Simulation summary

NaMn₃O₆ (Cmcm, #63)
functional: r2SCAN+U
formation energy per atom: -1.9 eV per atom

Rh3Sn (I4/mmm), no spin
functional: r2SCAN
formation energy per atom: -0.3 eV per atom

ScBC₂N₂ (R3̄m, #166)
functional: r2SCAN
formation energy per atom: -0.2 eV per atom

double perovskite Ba₂CoMoO₆
functional: r2SCAN
formation energy per atom: -2.5 eV per atom

NpRh2GaSi (P4/nmm)
functional: r2SCAN
formation energy per atom: -0.9 eV per atom

LiVMoO₆ (Ama2, #40)
functional: PBE
formation energy per atom: -2.2 eV per atom

TlInBr₂ (Pmmn, #59)
functional: r2SCAN+rVV10
formation energy per atom: -0.8 eV per atom

Li2FeGaO4 (I-42m)
functional: r2SCAN
formation energy per atom: -2.0 eV per atom

Li3Rh (Fm-3m)
functional: r2SCAN
formation energy per atom: 0.0 eV per atom

GeAsTe (R3m, #160)
functional: r2SCAN+D4
formation energy per atom: 0.0 eV per atom

RbKPd (P63/mmc)
functional: r2SCAN
formation energy per atom: 0.1 eV per atom

cesium hexafluoroiodate(V) (Fm3̄m, #225)
functional: PBE
formation energy per atom: -2.0 eV per atom